Computed values

[HSE06] sinnerite (Cu6As4S9), copper monovacancy (V_Cu), site 1a at 0 0 0: transition level above valence band (0/-1) = 0.04 eV, transition level below conduction band (0/-1) = 1.07 eV
[DD-RSH-CAM] Ca(SCN)2 (calcium thiocyanate) (C2/c), hydrogen interstitial (H_i): transition level above valence band (+1/-1) = 2.92 eV, transition level below conduction band (+1/-1) = 3.01 eV
[HSE06] Cd4ZnS5 (R3m), Li on Zn's site (remark: further charges may be stable): transition level above valence band (+1/-1) = 0.40 eV, transition level below conduction band (+1/-1) = 1.80 eV
[DD-RSH-CAM] monoclinic gallium oxide, cerium replacing gallium (Ce_Ga), site 4i at 0.34 0 0.19 (remark: further charges may be stable): transition level above valence band (+1/0) = 4.25 eV, transition level below conduction band (+1/0) = 1.48 eV
[PBE0] monoclinic hafnium oxide, carbon replacing oxygen neighboring carbon replacing oxygen (C_O–C_O) (remark: C_O–C_O(+8) may not be converged; C_O–C_O(+6) may not be converged; the host may rearrange around C_O–C_O(+8); a level of C_O–C_O may be missing): transition level above valence band (+8/+6) = 0.72 eV
[r²SCAN+rVV10 with HSE06 band edges] AgAuCl4 (silver tetrachloroaurate) (C2/c), oxygen replacing chlorine (O_Cl), site 8f at 0.12 0.02 0.41: transition level above valence band (+1/0) = 0.40 eV, transition level below conduction band (+1/0) = 1.38 eV, transition level above valence band (0/-1) = 1.57 eV, transition level below conduction band (0/-1) = 0.20 eV
[HSE06] CaGe2O5 (P-1), calcium monovacancy (V_Ca): transition level above valence band (+2/+1) = 0.44 eV, transition level below conduction band (+2/+1) = 4.18 eV, transition level above valence band (-1/-2) = 1.61 eV, transition level below conduction band (-1/-2) = 3.01 eV
[HSE06] CsMgH3 (R-3m), Ba on Cs's site, site 6c at 0 0 0.21 (remark: further charges may be stable): transition level above valence band (+1/0) = 3.59 eV, transition level below conduction band (+1/0) = 0.09 eV
[DD-RSH-CAM] cubic zirconium oxysulfide, interstitial sulfur (S_i): transition level above valence band (+2/0) = 0.89 eV, transition level below conduction band (+2/0) = 2.95 eV, transition level above valence band (0/-2) = 3.17 eV, transition level below conduction band (0/-2) = 0.67 eV
[r²SCAN with HSE06 band edges] wolframite-type MgWO4 (P2/c), C on O's site, site 4g at 0.28 0.39 0.06 (remark: further charges may be stable): transition level above valence band (-1/-2) = 3.42 eV, transition level below conduction band (-1/-2) = 1.43 eV
[DD-RSH-CAM] Ca2(Se2O5)(SeO3) (P-1), fluorine replacing oxygen (F_O), site 2i at 0.25 0.07 0.96: transition level above valence band (+1/0) = 3.68 eV, transition level below conduction band (+1/0) = 3.02 eV, transition level above valence band (0/-1) = 3.91 eV, transition level below conduction band (0/-1) = 2.79 eV
[HSE06] K3P6N11 (P4_132), interstitial nitrogen (N_i): transition level above valence band (+2/+1) = 0.26 eV, transition level below conduction band (+2/+1) = 5.13 eV, transition level above valence band (+1/0) = 2.07 eV, transition level below conduction band (+1/0) = 3.33 eV
[HSE06] Bi2WO6 (bismuth tungstate) (Aea2), oxygen monovacancy (V_O), site 8b at 0.23 0.25 0.71 (remark: further charges may be stable; By its imaginary polar vibration the perfect crystal would distort at 0 K, and these numbers are for the undistorted form): transition level above valence band (+2/0) = 2.71 eV, transition level below conduction band (+2/0) = 0.59 eV
[HSE06] Al4C2SeS (I-4), sulfur monovacancy (V_S) (remark: further charges may be stable): transition level above valence band (+2/+1) = 1.48 eV, transition level below conduction band (+2/+1) = 0.81 eV, transition level above valence band (+1/0) = 1.63 eV, transition level below conduction band (+1/0) = 0.65 eV
[DD-RSH-CAM] BiInS3 (Pnma), sulfur on the indium site (S_In) (remark: further charges may be stable): transition level above valence band (+1/-1) = 1.47 eV, transition level below conduction band (+1/-1) = 0.82 eV
[r²SCAN with HSE06 band edges] GaAs (gallium arsenide), platinum interstitial (Pt_i) (remark: further charges may be stable): transition level above valence band (+1/0) = 0.25 eV, transition level below conduction band (+1/0) = 1.10 eV
[r²SCAN with HSE06 band edges] Cu2CdSiTeSe3 (Cm), hydrogen interstitial (H_i): transition level above valence band (+1/-1) = 0.66 eV, transition level below conduction band (+1/-1) = 0.71 eV
[r²SCAN with HSE06 band edges] CaAu2O4 (I4_1/a), nitrogen replacing oxygen (N_O): transition level above valence band (+1/0) = 0.50 eV, transition level below conduction band (+1/0) = 2.85 eV, transition level above valence band (0/-1) = 2.56 eV, transition level below conduction band (0/-1) = 0.79 eV
[r²SCAN with HSE06 band edges] MgZnSeS (P3m1), fluorine replacing sulfur (F_S): transition level above valence band (+1/-1) = 2.51 eV, transition level below conduction band (+1/-1) = 0.35 eV
[HSE06] BaHfSi3O9 (P-6c2), barium monovacancy (V_Ba) (remark: further charges may be stable): transition level above valence band (-1/-2) = 0.89 eV, transition level below conduction band (-1/-2) = 5.59 eV
[HSE06] GeSiSe3 (C2/m), Ge on Si's site: transition level above valence band (0/-2) = 1.18 eV, transition level below conduction band (0/-2) = 0.36 eV
[HSE06] Mg3Al2Si3O12 (Ia-3d), boron replacing silicon (B_Si): transition level above valence band (0/-1) = 1.56 eV, transition level below conduction band (0/-1) = 5.50 eV
[HSE06] Ca3SeS2 (P-3m1), interstitial sulfur (S_i) (remark: further charges may be stable): transition level above valence band (+2/0) = 0.13 eV, transition level below conduction band (+2/0) = 2.97 eV
[r2SCAN] GaN (gallium nitride), calcium replacing gallium neighboring a gallium monovacancy (Ca_Ga–V_Ga) (remark: the host may rearrange around Ca_Ga–v_Ga(-1); Ca_Ga–v_Ga can rearrange into a lower defect): transition level above valence band (-1/-3) = 1.59 eV